Task: estimate the PBE+D3(BJ) result for a neutral Si-on-Ge antisite in Ge3Si3N8 (P-6) (28-atom cell, from the pure elements) (remark: doubtful: it includes the strain energy of another functional's geometry).
Answer: energy of formation -2.3 eV

Q: What does PBE give for the (0001) facet of TaGeSi (P3212) (film thickness 8.9 Å)?
A: The work function is 4.5 eV.

Q: What does HSE06@PBE give for the (110) surface of chalcopyrite ZnSnP2 (I-42d) (7.9 Å film)?
A: The electron affinity χ is 4.3 eV.
When ZnSnP2 (chalcopyrite, I-42d) is measured, the electron affinity is 4.25 eV.

Q: What does rSCAN give for Ta2Nb2MoWP6 (Amm2) (remark: doubtful: it includes the strain energy of another functional's geometry)?
A: The enthalpy of formation is -0.9 eV atom⁻¹.

Q: What does PBEsol give for the (10-10) surface of ZrHfC2 (R-3m) (5.7 Å film)?
A: The γ_surf is 4.0 J/m^2.

Task: estimate the PBE+D3(BJ) result for SnNbVS6 (Cm).
Answer: lattice parameter a 12.76 Å, lattice constant b 3.406 Å, c-axis length 8.215 Å, crystallographic density D_x 4.362 g/cm^3, mean nearest-neighbor separation 2.423 Å and conventional unit cell angle β 104.0 deg

Task: estimate the PBE result for the (11-20) facet of CuPt-ordered In0.5Al0.5P (film thickness 10.1 Å).
Answer: electron affinity χ 4.3 eV

Task: estimate the LAK result for CoIrPdNi5Si8 (Pm).
Answer: average DOS within approximately ±0.4 eV of the Fermi level 0.262 states/eV per atom

Task: estimate the PBE+D3 result for a two-dimensional crystal of 4H-SnS2 (P63mc) (2L).
Answer: VBM depth below vacuum 6.7 eV
Experimentally, SnS2 (P-3m1) has an ionisation energy of 6.54 eV.

Q: What does PBEsol give for Ti4C3N (R-3m)?
A: The average DOS within approximately ±0.4 eV of the Fermi level is 0.218 states/eV per atom.

Task: estimate the PBEsol result for copper incorporated on the palladium sublattice in Lu2Pd2In (P4/mbm) (12.5% Cu doping).
Answer: average DOS within approximately ±0.4 eV of the Fermi level 0.582 states/eV per atom

Task: estimate the r²SCAN+rVV10 result for a two-dimensional crystal of HfSnS2Se2 (Pm) (2L) (remark: doubtful).
Answer: work function 6.3 eV

Task: estimate the PW91 result for silver incorporated on the gold sublattice in PdAu (R-3m) (biaxially strained by -0.5% in the (0001) plane ({111} in cubic notation), substituted fraction 1/16) (remark: doubtful: it includes the strain energy of another functional's geometry).
Answer: substitution energy -0.1 eV

Task: estimate the PBE result for a neutral vacancy on the hafnium sublattice in Zr2HfSiO8 (Cmmm) (48-atom cell, μ_i = μ_i(pure element)).
Answer: energy of formation 14.2 eV

Q: What does PBEsol give for InGaAlP3 (Cm)?
A: The compression modulus is 79 GPa.

Q: What does r2SCAN give for a (100) film of SnGe (about 11 Å thick, with Ta for the outermost Sn)?
A: The work function is 4.2 eV.